First-principles data

| Formula | System | Method | Remark | Shortest bond from adsorbate N to surface Ir [Å] | N-H bond length within the adsorbate [Å] |
|---|---|---|---|---|---|
| NH2 adsorbed on the Ir(111) surface with 1.9 preadsorbed Cp ligands per nm² | supercell area of 1.61 nm² | rev-vdW-DF2 | the layer rearranges into a lower form than its reference | 2.11 | 1.02 |